## monoclinic HfO2, Ba_{Hf}-Zr_{Hf} pair, charge -1, spin 1/2, about C1 symmetry, nucleus: Ba with 8 O at 2.38 to 3.28 Å, part of the defect, 4.43 Å from the atom with the most spin
r2SCAN on HSE06 geometries results
remark: this charge is never the stable one
quadrupole coupling eQVzz/h of ¹³⁷Ba: -120 MHz
net spin on the atom (in its Voronoi cell): 0.025 electrons